Calculated properties

At the r²SCAN with HSE06's shift level, amorphous Ge30Te46Se24 (remark: a learned potential made the glass; this method failed a lab check: Tauc gap, between like materials) shows a calculated Tauc gap of 0.778 eV.